Simulation summary

r2SCAN on HSE06 geometries gives a substitutional Ru impurity at the Zn site (Ru$_\text{Zn}$) in wurtzite zinc monoxide (charge +1, spin 5/2, about C3v symmetry, nucleus: Zn with 4 O at 1.95 to 2.02 Å, 3.29 Å from the atom with the most spin, mean of 3 alike) (remark: the isotropic part lacks core polarization) an isotropic hyperfine coupling constant of ⁶⁷Zn of 0.62 MHz and an axial hyperfine parameter b(⁶⁷Zn) (where A∥ = a + 2b) of 0.23 MHz.